Computed values

NbMo (space group Fd-3m, cubic), at the lattice parameters of VMo | r2SCAN meta-GGA | mean density of states in a window of roughly ±0.2 eV centred on EF: 0.537 states/eV per atom | average Fermi velocity: 9.285 10⁵ m/s | direction-averaged Drude plasma frequency: 9.780 eV | orientation-averaged ρλ product: 5.393 10⁻¹⁶ Ω m²